DFT results

According to r2SCAN ΔSCF on r2SCAN+rVV10 geometries, a Hf atom (in ClHf; bonded to Cl, and to 4 O of the surface) of the adsorbed product of the step O-H* + (O)2HfCl2* → (O)3HfCl* + HCl (earlier: HfCl4 binds at O-H and loses Cl as HCl, then the grafted group loses Cl as HCl to another O-H) on hydroxylated monoclinic HfO₂(001) surface (7.6 bridging OH/nm²) (surface coverage 0.95 nm⁻²) (remark: its lab check passed, but had no case like this; its calibration, in a metal, may not carry over; the product may have lower forms; less sure for a transition metal in a compound) has a core-level Hf 4f7/2 binding energy (from the vacuum level of the adsorbate-free surface, calibrated to one measured line) of 21.05 eV.